crystal, space group, case, theory, remark, result
C2Hf2NTi, No. 156, "neutral vacant titanium site, 24-atom supercell", PBEsol+DMFT, -, largest persistent d-electron local moment in the paramagnet 0.000 μ_B; max. d-shell μ_inst 1.454 μ_B
Ag5Cu, No. 123, "(110) surface, film thickness 6.0 Å", HISS, doubtful, DOS within ~0.2 eV of EF 0.292 states/eV per atom
Mg2N2Zn, No. 12, "(100) surface, film thickness 9.3 Å", PBEsol, -, EA 3.7 eV
CuIr7, No. 225, "gold at the copper position, 1 out of 4", TM, doubtful: it includes the strain energy of another functional's geometry, substitution energy E_sub 1.0 eV